compound, system, functional, ¹³C isotropic hyperfine parameter a_iso [MHz], ¹³C anisotropic hyperfine parameter b (A∥ = a + 2b) [MHz], spin density integrated over the atom's Voronoi cell [electrons]
4H-SiC, "complex formed by a C-on-Si antisite and a S-on-C substitution (C_Si–S_C), 4H polytype, charge +1, spin 1/2, on the hexagonal site of C and the quasi-cubic site of Si, about Cs symmetry, nucleus: C with 3 C at 1.56 to 1.58 Å, part of the defect and with the most spin", DD-PBE0 on HSE06 geometries, 92.1, 57.5, 0.527